First-principles data

[HSE06] Sr(N3)2 (Fddd): calculated min. direct gap = 5.04 eV
[r2SCAN] BaMg₂F₆ (P4/mmm, no. 123): ΔH_f = -3.92 eV/atom
[HSE06] RbMn₂Zn₂As₃ (P4mm, no. 99): ΔH_f = -0.49 eV/atom
[r2SCAN] ZnFe2Se4 (I-42m): maximum altermagnetic splitting ΔE_max = 0.27 eV, average altermagnetic spin splitting = 0.038 eV, energy of the lowest non-altermagnetic order relative to the lowest altermagnetic order = 26.8 meV per magnetic atom
[r2SCAN+U] MnTcBr₄Cl₂ (C2, no. 5): net magnetization = 0.00 μB per atom
[PBE] U4Si2C3 (P4/mmm): volume per atom = 16.2 Å³/atom
[r2SCAN+U] Ba₂MnTiO₆ (Fm-3m, no. 225): maximum atomic magnetic moment μ_max = 2.64 Bohr magnetons, magnetization = 0.00 T, energy advantage of parallel spin alignment over the best alternative arrangement = -14 meV per magnetic atom
[HSE06] NiAlF6 (P21/c): HSE06 band gap reduction on ferromagnetic spin alignment = 0.01 eV, HSE06 band gap in the ferromagnetic state = 2.96 eV
[r2SCAN+U] MnGeO₄ (P2₁/c, no. 14): volume per atom = 9.3 Å³/atom
[r2SCAN+rVV10] ordered Te₃BrCl (P-1, no. 2): volume per atom = 31.6 Å³/atom
[r2SCAN] Lu₃GaC (Pm-3m, no. 221): bulk modulus = 95 GPa
[G₀W₀@r2SCAN] Dy₂OS₂ (P2₁/c, no. 14) (remark: 4f levels left out): minimum direct G0W0 band gap (r2SCAN starting point) = 4.22 eV, energy of the minimum direct gap above E_g in r²SCAN-based G₀W₀ = 0.10 eV
[r2SCAN] NbW₃ (Fm-3m, no. 225), no spin: ΔH_f = -0.06 eV/atom
[HSE06, on r2SCAN+rVV10's cells] Tl2BrCl (R-3m): HSE06 gap pressure coefficient ∂E_g/∂p = -193.3 meV per GPa
[PBE] C15 SmRh₂: theoretical density = 10.73 g/cm3, energy above the convex hull of competing phases = -99 meV per atom, density of states at the Fermi level = 0.48 per eV per atom
[PBE] Gd2Pt17 (R-3m): theoretical density = 18.11 g/cm3, energy above the convex hull of competing phases = 49 meV per atom, crystal binding energy relative to isolated atoms = 5.73 eV/atom, density of states at the Fermi level = 0.87 per eV per atom
[PBE] Sm₂Rh₄InPb (P4/mmm, no. 123): shear modulus = 42.5 GPa, E-modulus = 114 GPa
[HSE06] Li₂O₂·2H₂O (Immm, no. 71): calculated E_gap = 5.18 eV
[r2SCAN+U] Mn3O2(PO4)2 (P-1): ΔH_f = -2.17 eV/atom
[r2SCAN] UNpTi (P-6m2, no. 187): net magnetization = 0.00 μB per atom
[a test of r2SCAN's magnetic order (no splitting calculated)] KMnH₃ (Cmcm, no. 63): mean AM spin splitting at the HSE06 level = 0.000 eV
[PBE] NaScS2 (R-3m): ΔH_f = -1.76 eV/atom
[HSE06] CsNaLa2O4 (P-1): calculated min. direct gap = 4.76 eV
[r2SCAN+U] tetragonal perovskite strontium hafnium oxide: net magnetization = 0.00 μB per atom
[r2SCAN] PdPt₈Pb (I4/mmm, no. 139): shear modulus = 49 GPa, E-modulus = 137 GPa
[r2SCAN] Mn10Ir16P3 (Cmmm): theoretical density = 15.50 g/cm3, energy above the convex hull of competing phases = 143 meV per atom, crystal binding energy relative to isolated atoms = 5.72 eV/atom, density of states at the Fermi level = 0.64 per eV per atom
[r2SCAN+rVV10] Cs₂Co₃S₄ (Ibam, no. 72): calculated min. direct gap = 0.89 eV
[PBE] CeFeSi2 (Cmcm): theoretical density = 6.19 g/cm3, energy above the convex hull of competing phases = 14 meV per atom, crystal binding energy relative to isolated atoms = 5.29 eV/atom, density of states at the Fermi level = 1.02 per eV per atom
[r2SCAN] SrPd₂Cd (R-3m, no. 166): volume per atom = 21.1 Å³/atom
[r2SCAN+rVV10] KZn₄As₃ (R-3m, no. 166): ΔH_f = -0.37 eV/atom
[r2SCAN] MgIn₂SnSb₄ (I-42m, no. 121): theoretical density = 5.10 g/cm3, energy above the convex hull of competing phases = 0 meV per atom
[a learned potential, on a structure that the potential relaxed and DFT didn't] CsCu₂InSe₃ (P4₂/mmc, no. 131): equilibrium volume V_0 from ML force field relaxation only (no DFT relaxation) = 25.49 Å³/atom, energy of formation ΔE_f from a machine-learned interatomic potential at the geometry optimized with that potential rather than DFT = -0.634 eV/atom, MLIP energy above competing phases (MLIP-relaxed structure, no DFT relaxation) = 118 meV per atom